## YCuIn5 (space group P4/mmm)
HSE results
density of states within about 0.2 eV of the Fermi energy: 0.329 states/eV per atom

## La3CoSn (space group Pm-3m, #221)
HSE results
density of states within about 0.2 eV of the Fermi energy: 0.588 states/eV per atom

## Ti4AlAsN2 (space group P-6m2, #187)
r²SCAN results
density of states within about 0.2 eV of the Fermi energy: 0.433 states/eV per atom

## LaNi3Cu2 (space group P6/mmm), -2.4% biaxial strain in the (0001) plane
GGA-PBEsol results
density of states within about 0.2 eV of the Fermi energy: 0.580 states/eV per atom
elastic strain energy: 14.73 meV atom⁻¹
mean in-plane normal stress in the tension-positive convention: -7.182 GPa

## TaTiZn4 (space group Pmmm, #47)
HSE results
density of states within about 0.2 eV of the Fermi energy: 0.345 states/eV per atom

## B19 VPt, -0.8% uniaxial strain along [010]
r²SCAN results
density of states within about 0.2 eV of the Fermi energy: 0.961 states/eV per atom
Fermi velocity averaged over the Fermi surface: 3.299 10⁵ m/s
elastic strain energy: 1.532 meV atom⁻¹
axial stress under uniaxial loading (tensile positive): -4.179 GPa

## Hf2AgNi3Al2 (space group P-4m2, #115)
GGA-PBEsol results
density of states within about 0.2 eV of the Fermi energy: 0.632 states/eV per atom

## germanium diselenide (space group P6_3mc, #186), -1.5% biaxial strain in the (0001) plane
rVV10 results
density of states within about 0.2 eV of the Fermi energy: 0.393 states/eV per atom
elastic strain energy: 2.917 meV atom⁻¹
mean in-plane normal stress in the tension-positive convention: -1.170 GPa

## TiMo3N4 (space group P-3m1, #164)
N12 results
remark: doubtful: the average over energy may be far from the value at the Fermi level itself, and can even change the other way
density of states within about 0.2 eV of the Fermi energy: 0.427 states/eV per atom

## Mg2YPd2 (space group I4/mmm, #139), on the lattice of Mg2YNi2
AM05 results
density of states within about 0.2 eV of the Fermi energy: 0.477 states/eV per atom

## V4InSiC2 (space group P-6m2, #187), on the lattice of V4InGaC2
GGA-PBEsol results
density of states within about 0.2 eV of the Fermi energy: 0.610 states/eV per atom

## GaAl3 (space group C2/m)
HSE results
density of states within about 0.2 eV of the Fermi energy: 0.319 states/eV per atom
Fermi velocity averaged over the Fermi surface: 14.13 10⁵ m/s

## tetragonal yttrium dicarbide (space group I4/mmm, #139), -2% biaxial strain in the (001) plane
WC+SOC results
density of states within about 0.2 eV of the Fermi energy: 0.259 states/eV per atom
Fermi velocity averaged over the Fermi surface: 9.240 10⁵ m/s

## Sb4GaNAs4 (space group I-4, #82)
HSE results
density of states within about 0.2 eV of the Fermi energy: 0.047 states/eV per atom

## Sc3PtNi2 (space group P4/mmm, #123)
HSE results
density of states within about 0.2 eV of the Fermi energy: 0.482 states/eV per atom

## Rb2AuBr3Cl (space group Amm2, #38)
r2SCAN+rVV10 results
density of states within about 0.2 eV of the Fermi energy: 0.436 states/eV per atom

## Au3Zn (space group I4/mmm, #139)
GGA-PBEsol results
density of states within about 0.2 eV of the Fermi energy: 0.309 states/eV per atom
Fermi velocity averaged over the Fermi surface: 10.96 10⁵ m/s
direction-averaged ω_p: 8.050 eV
in-plane Drude plasma frequency: 7.593 eV
unscreened plasma frequency along c: 8.893 eV
product of resistivity and electron mean free path, averaged over directions: 8.976 10⁻¹⁶ Ω m²

## VNi8 (space group I4/mmm, #139)
GGA-PBEsol results
density of states within about 0.2 eV of the Fermi energy: 1.241 states/eV per atom
spin polarization near the Fermi level: -30.12 %
polycrystalline shear modulus in the Voigt-Reuss-Hill approximation: 104.4 GPa
Young's modulus (Voigt–Reuss–Hill average): 273.1 GPa
second-order elastic constant C11: 405.0 GPa
second-order elastic constant C12: 106.1 GPa

## Hf2CS (space group R3m, #160)
SCAN results
remark: doubtful: the average over energy may be far from the value at the Fermi level itself, and can even change the other way
density of states within about 0.2 eV of the Fermi energy: 0.099 states/eV per atom

## MgRhZnGa (space group F-43m)
HSE results
density of states within about 0.2 eV of the Fermi energy: 0.304 states/eV per atom
Fermi velocity averaged over the Fermi surface: 10.30 10⁵ m/s
second-order elastic constant C11: 114.7 GPa
second-order elastic constant C12: 119.9 GPa
second-order elastic constant C44: 70.20 GPa

## InGa2AsSb2 (space group P3m1, #156)
PBEsol+D3 results
density of states within about 0.2 eV of the Fermi energy: 0.071 states/eV per atom

## YZr2N3 (space group I4/mmm)
LDA (VWN) results
density of states within about 0.2 eV of the Fermi energy: 0.273 states/eV per atom

## Ba2Mn2FeCoP4 (space group C222, #21)
HSE results
density of states within about 0.2 eV of the Fermi energy: 0.403 states/eV per atom

## Ru2Al3 (space group I4/mmm, #139), -2% uniaxial strain along [100]
r²SCAN results
density of states within about 0.2 eV of the Fermi energy: 0.253 states/eV per atom
elastic strain energy: 4.846 meV atom⁻¹
axial stress under uniaxial loading (tensile positive): -5.837 GPa

## SnTi2Te6 (space group P-31m, #162)
DFT-LDA results
density of states within about 0.2 eV of the Fermi energy: 0.595 states/eV per atom

## CaScS2 (space group R-3m)
SCAN results
density of states within about 0.2 eV of the Fermi energy: 0.421 states/eV per atom
Fermi velocity averaged over the Fermi surface: 5.122 10⁵ m/s

## CoNi3Mn2 (space group P2/m, #10), on the lattice of CoNi3Al2
HISS results
remark: doubtful: it relaxed to a cell whose proportions differ from the given one's by over 8%
density of states within about 0.2 eV of the Fermi energy: 0.116 states/eV per atom
spin polarization near the Fermi level: 79.36 %
maximum spin magnetic moment on a single atom: 4.068 μ_B

## Au4Ag2ZnCd (space group I4/mmm), +2% uniaxial strain along [110]
r²SCAN results
density of states within about 0.2 eV of the Fermi energy: 0.278 states/eV per atom
elastic strain energy: 0.319 meV atom⁻¹
axial stress under uniaxial loading (tensile positive): 0.203 GPa

## Sr2RhZn (space group R3m, #160)
r²SCAN results
density of states within about 0.2 eV of the Fermi energy: 0.702 states/eV per atom
direction-averaged ω_p: 4.085 eV
in-plane Drude plasma frequency: 4.239 eV
unscreened plasma frequency along c: 3.759 eV
product of resistivity and electron mean free path, averaged over directions: 16.25 10⁻¹⁶ Ω m²
ab-plane ρ × λ: 14.92 10⁻¹⁶ Ω m²

## HfNbRh6 (space group P4/mmm)
BLYP results
density of states within about 0.2 eV of the Fermi energy: 0.768 states/eV per atom

## TiIrRhIn (space group I-4m2, #119)
DFT-LDA results
density of states within about 0.2 eV of the Fermi energy: 0.302 states/eV per atom
Fermi velocity averaged over the Fermi surface: 6.335 10⁵ m/s

## MgAg4Zn2Ga (space group P4/mmm, #123)
r2SCAN+SOC results
density of states within about 0.2 eV of the Fermi energy: 0.231 states/eV per atom